[vdW-DF-cx] CdLi2SiTe4 (space group I-42m): effective mass of electrons = 0.15 m_e
[rev-vdW-DF2] molybdenum trioxide-II (space group P21/m) (remark: doubtful: two programs disagree under rev-vdW-DF2): effective mass of electrons = 0.99 m_e
[rVV10] C16H14IN3Te2 (space group P1): effective mass of electrons = 3.15 m_e
[rev-vdW-DF2] Bi2Ge3O9 (space group P63/m): effective mass of electrons = 0.94 m_e
[r²SCAN+D3(BJ)] C10H8N6 (space group P21/c), +2.25% [100]/[010] shear strain: effective mass of electrons = 4.59 m_e
[DFT (PBEsol)] Pb2LaNbO6 (space group C2/m): effective mass of electrons = 0.36 m_e
[HSE06 hybrid DFT] Na2H4InO4F (space group P4/nmm): effective mass of electrons = 0.54 m_e
[r²SCAN+D3(BJ)] C12H16NiO2S8 (space group P-1), external pressure of 2 GPa (remark: doubtful): effective mass of electrons = 1.98 m_e
[SCAN] TeAsI (space group P3m1): effective mass of electrons = 0.75 m_e
[r2SCAN meta-GGA] ordered Hf0.75Zr0.25O2 (space group I-42m): effective mass of electrons = 0.91 m_e
[DFT (PBEsol)] ordered Mg0.875Cd0.125O (space group R-3m), in the Mg7ZnO8 lattice: effective mass of electrons = 0.65 m_e
[DFT (PBEsol)] Zr6MoWN12 (space group Cm): effective mass of electrons = 0.88 m_e